compound; space group; functional; surface energy [J/m2]
BaCu2In5(103); Immm, orthorhombic; DFT (r2SCAN); 0.58